Formula	System	Method	Remark	Principal ⁶⁹Ga hyperfine value (smallest in size) [MHz]	Principal ⁶⁹Ga hyperfine value (middle in size) [MHz]	Principal ⁶⁹Ga hyperfine value (largest in size) [MHz]
GaN (gallium(III) nitride)	calcium–aluminum complex (Ca(Ga)–Al(Ga)), charge +1, spin 1, about C1 symmetry, nucleus: Ga with 4 N at 1.92 to 1.96 Å, 1.96 Å from the atom with the most spin, mean of 2 alike	HSE06	the isotropic part lacks core polarization	-48.8	-51.2	-52.3